We ran r²SCAN on tetragonal CaMgPb (P4/nmm, #129) (P = 2 GPa) and found that its lowest zone-centre optic mode frequency (negative when imaginary) is 59.46 cm^-1. We ran SevenNet-l3i5 (machine-learned potential) on rhombohedral Cs2SnTeO6 (R3, #146) and found that its lowest zone-centre optic mode frequency (negative when imaginary) is 77.14 cm^-1.